trigonal Zn₄S₂SeTe [P3m1, #156] was studied in GGA-PBEsol (remark: doubtful: the gap is so narrow that the bands may be inverted), where its hole mass (harmonic mean over directions) equals 0.246 m_e.
orthorhombic HfPb₂GeO₈ [Cmm2, #35] was studied in r²SCAN, where its hole mass (harmonic mean over directions) equals 1.857 m_e.
rhombohedral BaMgS₂O₈ [R3̄, #148] was studied in GGA-PBEsol (remark: doubtful), where its hole mass (harmonic mean over directions) equals 2.798 m_e.
monoclinic Sb₃AsO₂S₄ [Cm, #8] was studied in rVV10 (remark: doubtful), where its hole mass (harmonic mean over directions) equals 1.772 m_e.
Li3NbTe4 [P-43m] was studied in r²SCAN, where its hole mass (harmonic mean over directions) equals 1.198 m_e.
trigonal Ga₂AlAs₃ [P31m, #157] was studied in r²SCAN, where its hole mass (harmonic mean over directions) equals 0.198 m_e.
Within BEEF-vdW, trigonal GeAs₄STe₆ [P3̄m1, #164] is found to have a hole mass (harmonic mean over directions) of 0.338 m_e.
Sr3Ca3GeS8 [R-3m] was studied in rev-vdW-DF2, where its hole mass (harmonic mean over directions) equals 0.486 m_e.